formula, space group, system, method, result
BaPt2BiSb, P21/m, -, DFT (PBEsol), E_form -0.74 eV/atom
B1 C1 Mn4, No. 57, superlattice with 2/2 periodicity, PET-OMat-S (machine-learned potential), atomic volume 8.7 Å^3/atom
Ba1 Mg1 O4, No. 5, -, r2SCAN meta-GGA, atomic volume 13.5 Å^3/atom
MgHf2C, R-3m, -, HSE06 hybrid DFT, atomic volume 18.1 Å^3/atom